When a C atom (in CH3; bonded to 3 H, and to 3 Cu of the surface) of the adsorbed product of the step Pt(MeCp)Me3 → Pt(MeCp)Me2* + Me* on adsorbate-free Cu (111) facet (coverage 1.14 per nm²) is calculated with r2SCAN ΔSCF on r2SCAN+rVV10 geometries (remark: its lab check passed, but had no case like this; the product may have lower forms), the C 1s core-level binding energy relative to E_F (calibrated against one experimental peak) is 283.78 eV. We ran PW6B95-D3(BJ)//ωB97X-D3(BJ) on the gas-phase protolysis Rh(EtCp)(cod) + HCl → Rh(cod)Cl + EtCpH (EtCpH: 1-ethylcyclopentadiene, cod: 1,5-cyclooctadiene) (remark: the same calculation in ωB97M-V missed its lab check on transition metals' reaction enthalpies) and found that its 298 K reaction enthalpy is 78.1 kJ/mol. When OH⁻-mediated Si–N bond breaking in the SiF3-N(SiH3)2 cluster model of silicon nitride in water (4 further explicit waters, etchant at 1 mol/L, associative path) is calculated with PBE0-D3(BJ)/SMD//B3LYP-D4 (remark: this method missed its lab check; the change with temperature is unreliable; ωB97M-V's Si-N barriers are far below those from measured etch rates), the per-bond log10 TST rate (rate in s⁻¹) for 1 M etchant at T = 80 °C is 2.0. We ran r2SCAN with semicore states on an O atom (bonded to 1 In and 2 Ga at 1.85 to 2.13 Å) in amorphous In-Ga-Zn oxide (In:Ga:Zn = 1:2:1) (defect-free, quenched sample 7) (remark: such values missed their lab check; a learned potential made the glass) and found that its NQCC C_Q for ¹⁷O is 4.48 MHz. We ran ωB97M-V//ωB97X-D3(BJ) on the gas-phase protolysis ReF6 + HN(CH3)2 → Re(N(CH3)2)F5 + HF (remark: this method missed its lab check on transition metals' reaction enthalpies; strong spin-orbit coupling is left out) and found that its 298 K reaction enthalpy is -77.7 kJ/mol, its reaction Gibbs free energy (T = 100 °C, p = 1 bar) is -72.3 kJ/mol, its reaction Gibbs free energy (T = 200 °C, p = 1 bar) is -70.3 kJ/mol, its reaction Gibbs free energy (T = 300 °C, p = 1 bar) is -68.3 kJ/mol and its reaction Gibbs free energy (T = 400 °C, p = 1 bar) is -66.4 kJ/mol. We ran HSE06-D3(BJ)//r2SCAN+rVV10 on the reaction BCl3 → BCl2* + Cl* (dissociative adsorption) on bare siloxane-terminated α-quartz SiO2(0001) (1.44 nm² cell) (remark: r2SCAN+rVV10 missed its lab check on barriers; another bond may react more easily; may be largely strain) and found that its E_a,rev is 0.45 eV. We ran HSE06 on r2SCAN geometries on an In atom (bonded to 6 O; to 7 O without the defect; 2.21 Å from the defect) at an O vacancy (charge 0; the missing O was bonded to 2 In and 2 Ga; nearest metals Ga at 1.3 Å, In at 1.9 Å, In at 2.2 Å, Ga at 2.6 Å and Ga at 3.6 Å) in amorphous In-Ga oxide (In:Ga = 1:1) (remark: such values missed their lab check, which had only other elements; a learned potential made the glass) and found that its ¹¹⁵In NMR quadrupolar coupling parameter C_Q is -73 MHz. When the rupture of the Mo–N linkage of MoO2(OH)-NHMoO2OH, a molecular model of the oxidised molybdenum nitride surface, by the F⁻ anion in aqueous medium (3 further explicit waters, etchant at 1 mol/L, a path on which the metal first binds the new group) is calculated with ωB97M-V/SMD//B3LYP-D4 (remark: this method missed its lab check; includes the metal's uptake of water; the metal may hold too few waters; forms with a further bridge, which can be much lower, were left out), the G_rel of the reactant complex (RC) at 25 °C, with the infinitely separated reactants set to zero is -16.9 kJ/mol, the G_rel of the Mo–F bond-forming, H-transfer transition state TS1 (25 °C, zero at separated reactants) is -16.7 kJ/mol, the ΔG(separated reactants → intermediate) at 25 °C, with the bond still intact and a new ligand other than water on the metal is -50.3 kJ/mol, the Gibbs free energy of TS2 (Mo–N bond cleavage) relative to the separated reactants at 25 °C is -23.3 kJ/mol and the free energy of the product complex with respect to the isolated reactants at 25 °C is -88.0 kJ/mol. When B at a vacancy trap on the Mo sublattice of MoN in Pnma, orthorhombic (B next to 3 N) is calculated with DFT (r2SCAN) (remark: rough, from a coarse k-mesh), the relaxation volume ΔV_rel is -1.1 Å3. We ran r2SCAN + one-dimensional multiphonon theory with HSE06 coupling on the N interstitial in HfZrO4 in Pc, monoclinic (net spin 0 μB at charge +3 and 1 μB at charge +2, in a metastable form at charge +2) (remark: the carrier changes its orbital on the way; one vibration describes it poorly; from an extrapolated curve; near or past the s-wave limit, so it only shows fast capture; such values missed their lab check badly, and real capture can be far faster) and found that its electron-capture cross section of the +3 charge state at 300 K, direct multiphonon process is 1.9e-12 cm². We ran ωB97M-V/SMD//B3LYP-D4 with no outer waters on the reaction of [WO2(OH)2(H2O)2] with C2H4O2 in water to give [WO2(C2H3O2)(OH)(H2O)2] and H2O (ligand, in any protonation state: acetate) (remark: not checked against measurements, and ωB97M-V/SMD's mean absolute error on binding constants is 9.3 log units) and found that its log K at 25 °C is -0.9 and its ΔG°_rxn(25 °C) is 5.4 kJ/mol. When an F atom (bonded to Ti, and to Ti of the surface; one of 2 alike) of intact adsorbed TiF4 on bare C54-TiSi2(001) (coverage 0.64 per nm²) is calculated with RPBE ΔSCF on r2SCAN+rVV10 geometries (remark: not checked against measurements; the thin slab distorts; the surface is metastable, as it has a lower form), the F 1s binding energy shift relative to F bonded to Ti in gas-phase TiF4 (work function of the adsorbate-free surface added) is -4.27 eV. When S replacing N in β-Si3N4 in P63/m, hexagonal (2c (on the threefold axis) N site, charge -1, no free-carrier scattering, 1e20 defects/cm³) is calculated with r2SCAN + T-matrix and Boltzmann transport (remark: this method missed its lab check on dopants that give free carriers; the defect's scattering is probably a little low; this method makes the pure crystal's conductivity far too high), the average phonon-defect scattering rate at 2 THz is 0.58 ns⁻¹, the average phonon-defect scattering rate at 3 THz is 7.7 ns⁻¹, the average phonon-defect scattering rate at 4 THz is 12 ns⁻¹, the average phonon-defect scattering rate at 6 THz is 180 ns⁻¹, the average phonon-defect scattering rate at 8 THz is 170 ns⁻¹ and the average phonon-defect scattering rate at 12 THz is 140 ns⁻¹. When one HF molecule in amorphous Si40O70 (SiOₓ, x = 1.75) (at one cell's bottleneck, in a ring of 10 Si and 9 O atoms, centred 1.97 Å from the nearest atom of the undisturbed glass, closest contact H to O 1.49 Å) is calculated with r2SCAN+rVV10 (remark: not checked against measurements; the glass is a bond-switching model), the permeation activation energy E_P (maximum along the most favorable pathway through the glass, measured from the free gas) is 0.07 eV, the overall diffusion barrier along the optimal minimum-energy path (MEP) through the glass, referenced to the lowest-energy site is 0.56 eV and the zero-point energy correction to the permeation barrier is 0.08 eV. We ran rev-vdW-DF2 on the reaction cyclo[C(CH3)CH2CH2CH2CH]* → cyclo[C(CH3)CH2CH2CHCH]* + H* on Si-terminated HfSi(210) (axes b < c < a) and found that its d_TS(C-H), breaking bond is 1.75 Å, its magnitude of the imaginary frequency at the transition state in the rigid-slab approximation is 787 cm-1, its net atomic Bader charges summed over the adsorbate in the transition state is -0.55 e and its zero-point energy correction to the forward activation energy is -0.18 eV. When SiH2I2 adsorbed on Ru/Si-terminated CsCl-type RuSi(110) precovered with 14.4 Si per nm² (0.97 nm² cell) is calculated with rev-vdW-DF2, the net adsorbate charge (Bader partitioning of the electron density) is 0.00 e, the ΔΦ_ads is -0.12 eV and the ω_max of the adsorbate (harmonic) is 2186 cm-1.